Computed values

crystal	space group	case	method	remark	result
Ir2GeSi2	I4/mmm	-	MACE-MPA-0 (machine-learned potential)	-	enthalpy of formation -0.35 eV per atom
ordered Hf0.5Zr0.5O2	No. 115	pressurized to 3 GPa	revTPSS	doubtful	hole effective mass (harmonic mean over directions) 1.169 mₑ